With ωB97M-V/C-PCM//B3LYP-D4, we obtain for aqueous acid attack by H3O⁺ on cluster-modeled Y2O3 (YCl2(H2O)-OY(OH)2(H2O)) with hydrolytic Y-O bond rupture (with 3 extra water molecules treated explicitly, 1 mol L⁻¹ etchant, via hydrolysis) (remark: this method missed its lab check; includes the metal's uptake of water; the metal may hold too few waters; forms with a further bridge, which can be much lower, were left out) a Gibbs energy change ΔG for forming the prereaction complex from the separated reactants at 25 °C of -225.2 kJ mol⁻¹, a free energy change from the separate reactants to the Y-O bond-breaking transition state at 25 °C of -153.2 kJ mol⁻¹ and a free energy of the product complex with respect to the isolated reactants at 25 °C of -143.7 kJ mol⁻¹.

Calculations on HF2⁻-mediated Ge–O bond scission in the GeO2 model cluster GeCl(OH)2-OGeH3 in water (3 additional explicit water molecules, 1 M etchant, associative mechanism) with r²SCAN-D4/SMD//B3LYP-D4 (remark: this method missed its lab check) yield a Gibbs energy change ΔG for forming the prereaction complex from the separated reactants at 25 °C of 1.4 kJ mol⁻¹, a ΔG‡(TS1) vs. separated reactants (Ge–F formation, 25 °C) of 20.1 kJ mol⁻¹, a relative Gibbs energy of intermediate 1 (adduct, 25 °C, separated reactants = 0) of -12.2 kJ mol⁻¹, a ΔG of TS2 vs. separated reactants (H transfer, 25 °C) of 6.9 kJ mol⁻¹, a Gibbs free energy change from the separated reactants to the second intermediate, an adduct, at 25 °C of 8.0 kJ mol⁻¹ and a free energy of the third transition state (Ge-O bond breaking) with respect to the isolated reactants at 25 °C of 22.2 kJ mol⁻¹.

With DLPNO-CCSD(T)/CBS//B3LYP-D4 plus ωB97M-V/SMD solvation, we obtain for the reaction Si(OH)F2-SiH3 + H2O (Si-Si cleavage, aqueous, Si cluster model) (+3 explicit H2O, pure H2O, associative) (remark: this method missed its lab check) a Gibbs energy change ΔG for forming the prereaction complex from the separated reactants at 25 °C of 16.9 kJ mol⁻¹, a Gibbs energy change at 25 °C on going from the separated reactants to transition state 1 (Si-O formation accompanied by 2 H transfers) of 69.4 kJ mol⁻¹, a free energy ΔG of the reaction intermediate referenced to infinitely separated reactants (adduct, 25 °C) of 44.9 kJ mol⁻¹, a Gibbs energy at 25 °C of the second activated complex (Si–Si bond scission and 3 hydrogen transfers) taking the separated reactants as zero of 107.8 kJ mol⁻¹ and a free energy of the product complex with respect to the isolated reactants at 25 °C of -102.7 kJ mol⁻¹.

Calculations on SiH2F-H oxidation at the Si-H bond (oxidant: H2O2, solvent: water) (extra explicit H2O: 3, etchant: 1 mol/L, reaction type: multistep oxidation) with DLPNO-CCSD(T)/CBS//B3LYP-D4 plus ωB97M-V/SMD solvation (remark: this method missed its lab check) yield a Gibbs energy change ΔG for forming the prereaction complex from the separated reactants at 25 °C of 27.5 kJ mol⁻¹, a relative Gibbs energy of intermediate 1 (adduct, 25 °C, separated reactants = 0) of 23.8 kJ mol⁻¹, a Gibbs free energy of TS2 (2 H transfers) relative to the separated reactants at 25 °C of 62.7 kJ mol⁻¹, a Gibbs free energy change from the separated reactants to the second intermediate, an adduct, at 25 °C of 51.0 kJ mol⁻¹, a Gibbs energy of the third transition state relative to the separated reactants (Si-O forms, H-O forms, Si-H breaks and O-O breaks, 25 °C) of 106.2 kJ/mol and a free energy of the product complex with respect to the isolated reactants at 25 °C of -438.9 kJ mol⁻¹.

With ωB97M-V/SMD//B3LYP-D4, we obtain for the aqueous cleavage of the Si-Si bond of Si(SiH3)F2-SiH3 (a cluster model of silicon) by water (helped by HF) (3 further explicit waters, etchant at 1 mol/L, associative path) (remark: this method missed its lab check) a Gibbs energy change ΔG for forming the prereaction complex from the separated reactants at 25 °C of 29.4 kJ mol⁻¹, a G(TS1) − G(separated reactants) for Si–O bond formation with H transfer at 25 °C of 57.1 kJ mol⁻¹, a relative Gibbs energy of intermediate 1 (adduct, 25 °C, separated reactants = 0) of 40.9 kJ mol⁻¹, a G_rel of the second TS (Si–Si bond rupture, 25 °C, zero at the isolated reactants) of 95.5 kJ mol⁻¹, a Gibbs energy of the 2nd intermediate with respect to the infinitely separated reactants at 25 °C (bond ruptured, new group attached to the centre) of 80.9 kJ mol⁻¹ and a Gibbs energy ΔG of transition state 3 (involving 4 hydrogen transfers) at 25 °C referenced to the reactants at infinite separation of 85.0 kJ mol⁻¹.

With ωB97M-V/C-PCM//B3LYP-D4, we obtain for the aqueous cleavage of the Si-O bond of Si(OSi(OH)3)2F-OSi(OH)3 (a cluster model of SiO2) by acid hydrolysis with H3O⁺ (3 additional explicit water molecules, 1 M etchant, associative mechanism) (remark: this method missed its lab check; probably too high, as the hydronium must stay beside the bond) a Gibbs energy change ΔG for forming the prereaction complex from the separated reactants at 25 °C of 30.5 kJ mol⁻¹, a ΔG‡(TS1) vs. separated reactants (Si–O formation, 25 °C) of 79.8 kJ mol⁻¹, a relative Gibbs energy of intermediate 1 (adduct, 25 °C, separated reactants = 0) of 82.0 kJ mol⁻¹, a Gibbs free energy change from the separated reactants to the second intermediate, an adduct, at 25 °C of 92.1 kJ mol⁻¹ and a free energy of the product complex with respect to the isolated reactants at 25 °C of 61.5 kJ mol⁻¹.

Calculations on the aqueous reaction Hf(OH)3-OSi(OH)3 + HCl (Hf–O cleavage, Hf silicate cluster model) (pathway with the new ligand coordinating to the metal first, 3 additional explicit waters, preformed etchant complex at 1 mol/L) with r²SCAN-D4/SMD//B3LYP-D4 (remark: this method missed its lab check; includes the metal's uptake of water; the metal may hold too few waters; forms with a further bridge, which can be much lower, were left out) yield a Gibbs energy change ΔG for forming the prereaction complex from the separated reactants at 25 °C of -81.5 kJ mol⁻¹, a ΔG‡(TS1) vs. separated reactants (Hf–Cl formation, 25 °C) of -39.0 kJ mol⁻¹, a ΔG of the first intermediate (bond unbroken, new non-aqua ligand on the metal) vs. separated reactants at 25 °C of -70.8 kJ mol⁻¹, a Gibbs free energy of TS2 (2 H transfers) relative to the separated reactants at 25 °C of -35.9 kJ mol⁻¹, a ΔG of the second intermediate vs. separated reactants (bond intact, new ligand other than H2O on the metal, 25 °C) of -36.8 kJ mol⁻¹ and a free energy of the product complex with respect to the isolated reactants at 25 °C of -50.3 kJ mol⁻¹.

Calculations on the breaking of the silicon-silicon bond in Si(SiH3)(OH)F-SiH3 (a molecular model of silicon) by HF under aqueous conditions (3 additional explicit water molecules, 1 M etchant, associative mechanism) with ωB97M-V/C-PCM//B3LYP-D4 (remark: this method missed its lab check) yield a Gibbs energy change ΔG for forming the prereaction complex from the separated reactants at 25 °C of 23.0 kJ mol⁻¹, a Gibbs energy change at 25 °C on going from the separated reactants to transition state 1 (Si-F formation accompanied by 2 H transfers) of 39.0 kJ mol⁻¹, a relative Gibbs energy of intermediate 1 (adduct, 25 °C, separated reactants = 0) of 33.8 kJ mol⁻¹, a G_rel of the second TS (Si–Si bond rupture, 25 °C, zero at the isolated reactants) of 88.5 kJ mol⁻¹, a Gibbs energy of the 2nd intermediate with respect to the infinitely separated reactants at 25 °C (bond ruptured, new group attached to the centre) of 70.8 kJ mol⁻¹ and a free energy of the product complex with respect to the isolated reactants at 25 °C of -111.3 kJ mol⁻¹.

Calculations on the aqueous cleavage of the Si-Br bond of SiH(SiH3)2-Br (a cluster model of silicon after a halogen's etch) by HF (3 further explicit waters, etchant at 1 mol/L, direct path with no adduct) with PBE0-D3(BJ)/SMD//B3LYP-D4 (remark: this method missed its lab check) yield a Gibbs energy change ΔG for forming the prereaction complex from the separated reactants at 25 °C of 32.5 kJ mol⁻¹ and a free energy of the product complex with respect to the isolated reactants at 25 °C of -11.1 kJ mol⁻¹.

Calculations on the aqueous cleavage of the Ga-O bond of [Ga(H2O)5-OH2]³⁺ by water (H₂O/H₂O exchange in pure water, 3 explicit waters in addition to the reactants) with LC-ωPBE-D3(BJ)/SMD//B3LYP-D4 (remark: this method missed its lab check; continuum solvation is poor at so high a charge) yield a Gibbs energy change ΔG for forming the prereaction complex from the separated reactants at 25 °C of -41.4 kJ mol⁻¹, a free energy change from the separate reactants to the Ga-O bond-breaking transition state at 25 °C of 6.1 kJ mol⁻¹ and a free energy of the product complex with respect to the isolated reactants at 25 °C of -36.6 kJ mol⁻¹.

With r²SCAN-D4/SMD//B3LYP-D4, we obtain for the aqueous reaction Hf(OH)3-OSi(OH)3 + HF (Hf–O cleavage, Hf silicate cluster model) (3 additional explicit water molecules, 1 M etchant, pathway in which the metal first binds the incoming group) (remark: this method missed its lab check; includes the metal's uptake of water; the metal may hold too few waters; forms with a further bridge, which can be much lower, were left out) a Gibbs energy change ΔG for forming the prereaction complex from the separated reactants at 25 °C of -62.6 kJ mol⁻¹, a ΔG‡(TS1) vs. separated reactants (Hf–F formation, 25 °C) of -12.6 kJ mol⁻¹, a ΔG of the first intermediate (bond unbroken, new non-aqua ligand on the metal) vs. separated reactants at 25 °C of -87.0 kJ mol⁻¹, a Gibbs free energy of TS2 (2 H transfers) relative to the separated reactants at 25 °C of -59.4 kJ mol⁻¹, a ΔG of the second intermediate vs. separated reactants (bond intact, new ligand other than H2O on the metal, 25 °C) of -57.8 kJ mol⁻¹ and a free energy of the third transition state (Hf-O bond breaking) with respect to the isolated reactants at 25 °C of -30.6 kJ mol⁻¹.

With PBE0-D3(BJ)/SMD//B3LYP-D4, we obtain for Si–O bond cleavage in Si(OH)3-OTi(OH)3 (titanium silicate cluster model) by HF2⁻ in aqueous solution (3 additional explicit water molecules, 1 M etchant, associative mechanism) (remark: this method missed its lab check; includes the metal's uptake of water; the metal may hold too few waters; forms with a further bridge, which can be much lower, were left out) a Gibbs energy change ΔG for forming the prereaction complex from the separated reactants at 25 °C of -11.1 kJ mol⁻¹, a G(TS1) − G(separated reactants) for Si–F bond formation with H transfer at 25 °C of 42.9 kJ mol⁻¹, a free energy ΔG of the reaction intermediate referenced to infinitely separated reactants (adduct, 25 °C) of 19.0 kJ mol⁻¹, a Gibbs free energy of TS2 (Si–O bond cleavage) relative to the separated reactants at 25 °C of 37.7 kJ mol⁻¹ and a free energy of the product complex with respect to the isolated reactants at 25 °C of -1.3 kJ mol⁻¹.